Simulation summary

compound, system, method, remark, initial-state O 1s binding-energy shift (relative to its element's mean in the defect-free film) [eV], initial-state O 1s binding-energy shift (relative to the same atom without the defect) [eV]
"InGaZnO4 (amorphous, low density, 4.75 g/cm³)", "O atom (bonded to 2 Ga and 1 Zn; 3.08 Å from the defect) at interstitial H (charge -1; as a hydroxyl; nearest metals Zn at 2.3 Å, Ga at 2.3 Å, In at 2.6 Å, In at 2.8 Å and In at 2.8 Å)", r2SCAN meta-GGA, "not checked against measurements; a learned potential made the glass; it may ionize in a larger cell; metals trap two of the electrons, and in HSE06 such forms are almost never as stable as charge +1; includes a lasting rearrangement of the glass; without the cell's charged background, about 0.2 eV higher per unit of positive charge; with the core hole its sign may differ", 0.40, -0.22